{"formula": "Ac2MnO2Se2", "sg": "P-1", "case": "neutral interstitial Se (Se_{i}), 28-atom supercell", "xc": "r²SCAN+rVV10", "calculated widest DOS gap near the Fermi level EF [eV]": 1.704, "calculated energy gap between occupied and unoccupied states [eV]": 1.704}
{"formula": "Sb2AsS2", "sg": "C2/m", "xc": "r²SCANh+SOC", "calculated widest DOS gap near the Fermi level EF [eV]": 0.722, "calculated energy gap between occupied and unoccupied states [eV]": 0.722}
{"formula": "SiAs", "case": "neutral Si monovacancy (VSi) (site 2 of 3) in a sheet, 36-atom supercell", "xc": "mBEEF", "calculated widest DOS gap near the Fermi level EF [eV]": 0.941, "calculated energy gap between occupied and unoccupied states [eV]": 0.588}
{"formula": "Cd5HgSeTe5", "sg": "P3m1", "case": "neutral Cd monovacancy (VCd) (site 4 of 5), 36-atom supercell", "xc": "HSE06", "calculated widest DOS gap near the Fermi level EF [eV]": 0.654, "calculated energy gap between occupied and unoccupied states [eV]": 0.000}